DFT (LDA) run on GaSbBr (P-3m1), at the lattice parameters of GaSbI finished: density of states within about 0.2 eV of the Fermi level = 0.456 states/eV per atom
PBE+D3(BJ) run on CdSnP2 (R3m), under uniaxial strain of -1.6% in the [1-100] direction finished: density of states within about 0.2 eV of the Fermi level = 0.123 states/eV per atom
vdW-DF-C09 run on ordered NbAs0.5P0.5 (Imm2) (remark: doubtful) finished: density of states within about 0.2 eV of the Fermi level = 0.182 states/eV per atom, mean Fermi velocity = 3.045 10⁵ m/s
DFT-PBE run on BaCuRuAs2 (I-4m2) finished: density of states within about 0.2 eV of the Fermi level = 0.732 states/eV per atom
DFT-PBE run on ScVMo2 (P2/m) finished: density of states within about 0.2 eV of the Fermi level = 1.055 states/eV per atom, mean Fermi velocity = 3.615 10⁵ m/s
DFT-PBE run on TaSn2Se6 (P-3m1) finished: density of states within about 0.2 eV of the Fermi level = 0.261 states/eV per atom
DFT-r2SCAN run on CoNbS4 (P-6m2) finished: density of states within about 0.2 eV of the Fermi level = 0.720 states/eV per atom
DFT-r2SCAN run on IrPdGeSi (Pm) finished: density of states within about 0.2 eV of the Fermi level = 0.171 states/eV per atom
DFT-PBEsol run on TiNb3Ru4 (P4/mmm), (001)-plane biaxial strain: -1.2% finished: density of states within about 0.2 eV of the Fermi level = 1.169 states/eV per atom
DFT-r2SCAN run on HfTaC2 (P4/mmm) finished: density of states within about 0.2 eV of the Fermi level = 0.251 states/eV per atom, mean Fermi velocity = 8.506 10⁵ m/s
PW91 run on Ag6GaBi (Pmm2), (001)-plane biaxial strain: -2.25% finished: density of states within about 0.2 eV of the Fermi level = 0.306 states/eV per atom
DFT-PBE run on RuCoNi3Al5 (Amm2), under uniaxial strain of -1.5% in the [010] direction finished: density of states within about 0.2 eV of the Fermi level = 0.464 states/eV per atom, spin polarisation near the Fermi level = -2.23 %, largest spin moment on one atom = 0.650 μB, energy relative to the unstrained cell = 2.176 meV/atom, uniaxial stress, positive in tension = -3.601 GPa
DFT-PBEsol run on HfTaB2 (P4/mmm), at the lattice parameters of HfTaC2 finished: density of states within about 0.2 eV of the Fermi level = 0.281 states/eV per atom, mean Fermi velocity = 8.343 10⁵ m/s
DFT-PBE run on FeB-type MnB, (001)-plane biaxial strain: +4.5% finished: density of states within about 0.2 eV of the Fermi level = 0.426 states/eV per atom, spin polarisation near the Fermi level = 21.02 %, largest spin moment on one atom = 2.003 μB
DFT-PBE run on ordered Hf0.5Zr0.5N (C2/m) finished: density of states within about 0.2 eV of the Fermi level = 0.310 states/eV per atom
r²SCAN+rVV10 run on HgPBr (Cm), (001)-plane biaxial strain: +1.5% finished: density of states within about 0.2 eV of the Fermi level = 0.067 states/eV per atom